Simulation summary

Formula	Case	Functional	Remark	Result
gas-phase oxidative addition Pt(acac)2 + SiH4 → PtH(SiH3)(acac)2	acac: acetylacetonate	PW6B95-D3(BJ)//ωB97X-D3(BJ)	the same calculation in ωB97M-V missed its lab check on transition metals' reaction enthalpies	heat of reaction ΔH at 298 K -22.7 kJ mol⁻¹
gas-phase reaction Al(Me-amd)Cl2 → Al(CH3)Cl2 + CH3NCNCH3	Me-amd: N,N'-dimethylacetamidinate	CCSD(T)//PBE0-D3(BJ)	not checked against measurements	ΔH_rxn at 298 K 284.8 kJ mol⁻¹